| crystal | space group | system | theory | remark | result |
|---|---|---|---|---|---|
| reaction C2F5COF(g) + e⁻ → CF3CFCFO⁺(g) + F(g) + 2e⁻ | - | parent molecule: pentafluoropropionyl fluoride | B2GP-PLYP-D3(BJ)//ωB97X-D3(BJ) | this method's mean absolute error is over its lab check's limit | thermochemical threshold energy at 0 K 14.76 eV |
| a-TiO2 (4.1 OH/nm²) | - | reaction O-H* + RuCp2 → O-Ru(C5H5)* + CpH (RuCp2 = bis(cyclopentadienyl)ruthenium), 1.46 nm² cell | r2SCAN+rVV10 | this method missed its lab check on barriers; one patch of a glass that a learned potential made | activation barrier (from the adsorbed state) 1.57 eV; transition-state energy (relative to the separated reactants) 0.51 eV |
| gas-phase dissociation Htfac⁺ (rearranged) → CF3C(OH)CHCO + CH3⁺ | - | parent molecule: trifluoroacetylacetone (enol) | ωB97M-V//ωB97X-D3(BJ) | not checked against measurements | dissociation energy at 0 K 4.29 eV |
| gaseous NHF | - | name: fluorohydridonitrogen | ωB97M-V//ωB97X-D3(BJ) | - | F 2p share of the extra electron's orbital in the fragmented anion 65 %; N 2p share of the extra electron's orbital in the fragmented anion 33 %; root-mean-square radius of the extra electron's orbital in the fragmented anion 1.6 Å |
| Rb3Cu8S6 | C2/m | r2SCAN structure, axes b < c < a | LAK + Boltzmann transport with a constant mean free path | not checked against measurements | transverse orbital magnetoresistance Δρ/ρ (averaged over three axes, with field times mean free path at 100 T nm) 1.9 %; transverse orbital magnetoresistance Δρ/ρ (averaged over three axes, with field times mean free path at 1000 T nm) 46 %; longitudinal orbital magnetoresistance Δρ/ρ (averaged over three axes, with field times mean free path at 100 T nm) 1.5 %; longitudinal orbital magnetoresistance Δρ/ρ (averaged over three axes, with field times mean free path at 1000 T nm) 34 % |
| bare cubic TaN(100), distorted | - | O atom (in CHO2; bonded to C, and to Ta of the surface; one of 2 alike) of reacted HCOOH (split into CHO2 (on Ta) and H (on N)), coverage 0.65 per nm² | RPBE ΔSCF on r2SCAN+rVV10 geometries | not checked against measurements; the thin slab distorts; the surface is metastable, as it has a lower form; the slab is probably too thin, so it may be 0.4 eV off; other products may be lower | core-level O 1s binding-energy shift (relative to O bonded to C in gaseous HCOOH, after adding the adsorbate-free surface's work function) -3.13 eV |
| 4H-SiC | P63mc | interstitial P, in the lowest form on its migration path | r2SCAN | a rival form or path lies close; not checked against measurements | relaxation volume (charge +3, Fermi level at the valence band top) 24.5 Å³; relaxation volume (charge +3, Fermi level at the conduction band bottom) 25.6 Å³ |
| a-HfO2 (6.7 OH/nm²) | - | reaction Hf(NEtMe)4 → HfC12H32N4(H)* (in which the surface's O-H bond parts, with what it took from the surface in brackets; Hf(NEtMe)4 = tetrakis(ethylmethylamido)hafnium) at a full inhibitor layer of (dimethylamino)trimethylsilane (bound by SiMe3(NMe2) + H* → SiC3H9* + C2H7N; 2.5 per nm²), 1.19 nm² cell, gas at 10 Pa | transition-state theory on optB88-vdW//r2SCAN+rVV10 | not checked against measurements; an unconfirmed saddle; one patch of a glass that a learned potential made; with estimated vibrations | Arrhenius activation energy of the reaction from the adsorbed state (250 °C) 0.62 eV; log10 of the rate constant of the reaction from the adsorbed state in s⁻¹ (250 °C) 6.5; log10 of the forward rate per site in s⁻¹, ignoring the reverse reaction (250 °C) 1.7 |
| formation of the BOF⁺/F⁻ ion pair in electron collisions with free BOF2 molecules | - | - | ωB97M-V//ωB97X-D3(BJ) | not checked against measurements | thermochemical threshold energy at 0 K 12.73 eV |
| amorphous form of Ga2O3 | - | Ga atom (neighbours O at 1.85, 1.90, 1.98 and 2.24 Å; nearest metal Ga at 3.00 Å; 1.95 Å from the defect) with the most spin in its sphere at an O vacancy (charge +1; the missing O was bonded to 3 Ga; nearest metals Ga at 1.7 Å, Ga at 2.0 Å, Ga at 2.3 Å, Ga at 3.3 Å and Ga at 3.3 Å) | HSE06 on r2SCAN geometries | not checked against measurements; a learned potential made the glass; this method's Ga and In couplings were 30 to 70% too small in two measured radicals; the isotropic part lacks core polarization; this form is never the stable one in HSE06 | isotropic ⁶⁹Ga hyperfine coupling 1604 MHz; principal ⁶⁹Ga hyperfine value (smallest in size) 1542 MHz; principal ⁶⁹Ga hyperfine value (middle in size) 1544 MHz; principal ⁶⁹Ga hyperfine value (largest in size) 1726 MHz |
| the gas-phase dissociation WHF → WH + F | - | - | CCSD(T)//ωB97X-D3(BJ) | not checked against measurements | bond dissociation energy at 0 K 5.59 eV |
| cubic Mo3Si | Pm-3n | Cu at the Si position (CuSi) | r2SCAN | - | relaxation volume (216-site supercell) -0.2 Å³; distance from the defect atom to the nearest Mo atom 2.73 Å; Bader charge of the Cu defect atom -0.48 e |
| Si(111) with a full monolayer of CH3 in on-top sites | - | C atom (in CO2; bonded to 2 O, and to C of the surface) of reacted CO2 (turned into C2H3O2 (with CH3 from the slab, on Si)), coverage 0.87 per nm² | r2SCAN on r2SCAN+rVV10 geometries | other products may be lower; less sure, as electrons probably drifted into a level that the hole pulls down | Bader charge of C (with the core hole, counting its charge) 0.41 e; adsorbate's gain of Bader electrons with the core hole (which overstates the charge transfer) 1.05 |
| hcp Co | P63/mmc | Li on Co's site | RPBE | this method missed its lab check | relaxation volume 0.5 Å³; slope of the formation energy with tensile biaxial strain in the (001) plane 0 meV/%; slope of the formation energy with tensile strain under uniaxial stress along [100] 0 meV/% |
| tetragonal Y3Ni4B4C3 | I4/mmm | r2SCAN structure | r2SCAN+SOC + Boltzmann transport with a constant relaxation time | the same calculation in r2SCAN missed its lab check on Hall coefficients for a constant mean free path | ordinary weak-field Hall coefficient at 295 K (negative if electron-like) (field along a) -5.24 ×10⁻¹⁰ m³/C; ordinary weak-field Hall coefficient at 295 K (negative if electron-like) (field along c) -4.83 ×10⁻¹⁰ m³/C; ordinary weak-field Hall coefficient at 295 K (negative if electron-like) (averaged over directions) -5.10 ×10⁻¹⁰ m³/C |
| GaN | - | O in an interstitial position (O(i)), in the lowest form on its migration path | HSE06 | a rival form or path lies close; not checked against measurements | relaxation volume (charge 0) 10.4 Å³ |
| Ru(0001) with 1.0 F per nm² on its terrace | - | etch step *RuO2 + *F → RuO2F(g) (the Ru is an adatom, and takes F from the terrace), 1.01 nm² cell | transition-state theory on RPBE//r2SCAN+rVV10 | not checked against measurements; a higher saddle may lie on the way; a structure isn't fully relaxed; its electronic state is in doubt; the products lie above the transition state | log10 of the rate constant of crossing the barrier in s⁻¹ (25 °C) 6.3; log10 of the rate constant of crossing the barrier in s⁻¹ (250 °C) 8.9; log10 of the rate constant of crossing the barrier in s⁻¹ (600 °C) 10.3 |
| tetragonal (P42/nmc) Hf0.5Zr0.5O2 with Ge on 3.12% of the cation sites and uncompensated vacancies on 1.56% of the O sites | - | stress-free, one quasi-random Zr16Hf15GeO63 cell | HSE06 on r2SCAN+rVV10 geometries | the same calculation in r2SCAN+rVV10 missed its lab check; the tetragonal cell is distorted, and is tetragonal only on average | energy relative to the polar Pca21 phase 26.6 meV per formula unit |
| amorphous indium zinc oxide with an atomic In:Zn ratio of 1:5 | - | H atom (of a hydroxyl; nearest O at 1.021 and 1.52 Å; its O has Zn at 2.00 Å (which has 3 O), Zn at 2.01 Å (4 O), Zn at 2.02 Å (4 O)) at interstitial H (charge -1; as a hydroxyl; nearest metals Zn at 2.4 Å, Zn at 2.5 Å, Zn at 2.5 Å, Zn at 2.6 Å and Zn at 2.7 Å) | HSE06 on r2SCAN geometries | such values missed their lab check, which had only other elements; a learned potential made the glass; metals trap two of the electrons, and in HSE06 such forms are almost never as stable as charge +1; includes a lasting rearrangement of the glass | quadrupole coupling C_Q of ²H 0.145 MHz; field-gradient asymmetry η 0.10 |
| gas-phase fragmentation reaction [Sn(NH2)2]⁺ → [NH2]⁺ + Sn(NH2) | - | - | ωB97M-V//ωB97X-D3(BJ) | not checked against measurements | dissociation energy at 0 K 5.84 eV |
| gaseous dicobalt hexacarbonyl tert-butylacetylene (CCTBA) | - | C atom (bonded to 3 H and C; one of 3 alike), isolated molecule | r2SCAN on r2SCAN+rVV10 geometries | - | Bader charge of C (ground state) 0.01 e; Bader charge of C (with the core hole, counting its charge) -1.12 e; range of the initial-state C 1s shifts over the like atoms (highest less lowest) 0.16 eV |
| gas-phase ion-pair formation e⁻ + AlMe2(CH2Ph) → AlMe(CH2Ph)⁺ (rearranged) + CH3⁻ + e⁻ | - | - | B2GP-PLYP-D3(BJ)//ωB97X-D3(BJ) | not checked against measurements | thermochemical threshold energy at 0 K 9.26 eV |
| gaseous Hf(OH)3 | - | name: trihydroxohafnium | ωB97X-D3(BJ) | - | Hf-O distance (center to ligand) 1.932 Å; O-Hf-O angle 120 degrees |
| formation of neutral [Ge(OH)2(H2O)] and H⁺ from the [Ge(OH)(H2O)2]⁺ cation in water | - | - | ωB97M-V/SMD//B3LYP-D4 with 12 explicit outer waters | this method missed its lab check; the method's mean absolute error on like measurements is 1.6 log units | pKa at 25 °C 2.0; standard Gibbs energy of reaction at 25 °C 11.2 kJ/mol |